Simulation summary

[perturbation theory for phonon-assisted absorption (PBEsol, moved to HSE06's band edges)] WMoO6 (space group Pm): phonon-assisted absorption coefficient just above the gap = 362.9 per cm, phonon-assisted absorption coefficient 0.2 eV above the gap at 10 K = 220.0 per cm
[perturbation theory for phonon-assisted absorption (PBEsol, moved to HSE06's band edges)] Tl2GeCl6 (space group Fm-3m): phonon-assisted absorption coefficient just above the gap = 139.2 per cm, phonon-assisted absorption coefficient 0.2 eV above the gap at 10 K = 26.2 per cm
[perturbation theory for phonon-assisted absorption (PBEsol, moved to HSE06's band edges)] AlGeAs (space group Imm2): phonon-assisted absorption coefficient just above the gap = 13.1 per cm, phonon-assisted absorption coefficient 0.2 eV above the gap at 10 K = 4.1 per cm